An As substitutional on N in C3NTi3V (No. 160) (on 1 of 4 sublattice sites) was studied in r2SCAN, where its lattice constant a equals 3.063 Å, its lattice constant c equals 29.82 Å, its mean distance from the doped site to its 6 nearest neighbours equals 2.354 Å and its change in volume per atom equals 4.755 %.